| Compound | Space group | Theory | Result |
|---|---|---|---|
| Ba1 F2 H1 La1 O1 | R-3m, no. 166 | r²SCAN+rVV10 | E<sub>f</sub> -3.3 eV/atom |
| Mo2Re3O2N8H5 | Cm | r²SCAN+rVV10 | E<sub>compound</sub> − E<sub>competing</sub> phases -27 meV atom⁻¹; cohesive energy E<sub>c</sub> 5.20 eV/atom |